Calculated properties

| Crystal | Symmetry | System | Method | Remark | Result |
|---|---|---|---|---|---|
| Bi2PbTe4 | - | atomically thin sheet, two monolayers in the same orientation, tellurium above tellurium | LDA | - | electron affinity (EA) 4.69 eV |
| NiRu2 | P-3m1, #164 | - | revPBE | doubtful: it includes the strain energy of another functional's geometry | formation energy per atom 0.17 eV atom⁻¹ |